compound; space group; system; theory; remark; result
SrCa2F6; I4/mmm; +2% biaxial strain in the (001) plane, other dimensions held; r2SCAN+D3(BJ); without LO-TO splitting; maximum zone-center phonon frequency (no LO-TO splitting) 398 1/cm
C15 HfV2; -; -; TPSS; -; near-Fermi-level density of states (DOS, window half-width ≈ 0.2 eV) 2.207 states/eV per atom
ordered In0.5Ga0.5As0.75Sb0.25; R3m; -; SevenNet-l3i5 (machine-learned potential); -; average volume per atom 28.3 Å3/atom
RuCoNi2Al4; Pmmm; -; DFT-PBEsol; -; average volume per atom 12.0 Å3/atom